Calculated properties

formula, space group, theory, remark, net moment [μB/atom]
CsRbNiO2, #63, LDA, -, 0.40
W2Co3Cu, #166, LDA (VWN), -, 0.00
RbFeS2, #15, LDA, -, 0.00
W4TiC5, #187, GGA-PBEsol, doubtful: two programs disagree under PBEsol, 0.05